First-principles data

Within HSE06+D3(BJ), CuZnScO3 [P3m1] is found to have a theoretical E_gap of 1.9 eV.

Al7PAs2Sb4 [R3m] (at 4 GPa) was studied in r²SCAN, where its cell volume per atom equals 25 Å3/atom.

PbCd2SSe2 [Cm] was studied in optB86b-vdW (remark: doubtful), where its directional harmonic mean hole mass ⟨1/mh*⟩⁻¹ equals 0.946 m_0.

Pb4STe3 [R-3m] (+3% biaxial strain in the (0001) plane, other dimensions held) was studied in r²SCAN, where its effective mass of electrons equals 0.47 m_0.

Na2H11PO8 [Pmn2_1] (ε_[100] = +3%, uniaxial) was studied in HSE06+D3(BJ), where its theoretical direct gap Eg,dir equals 7.160 eV.

Sc3SbIn2F14 [Imm2] was studied in r²SCAN, where its directional harmonic mean hole mass ⟨1/mh*⟩⁻¹ equals 1.479 m_0.

LaMnSbO6 [P312] (at 6 GPa) was studied in PBEsol+DMFT, where its largest screened d-shell local moment in the paramagnetic phase equals 2.950 μB and its maximum equal-time d-shell moment equals 3.152 μB.

Within r²SCAN, TiVN2 [R-3m] (-2.25% biaxial strain in the (0001) plane, other dimensions held) is found to have a mean density of states in a window of roughly ±0.2 eV centred on EF of 0.548 states/eV per atom, a strain energy of 22.68 meV/atom and a direction-averaged in-plane stress σip (positive for tension) of -18.11 GPa.